At the r²SCANh level, SrB2PbO6 (R-3, rhombohedral) (+3% equibiaxial strain in (0001)) shows a calculated band gap of 3.3 eV.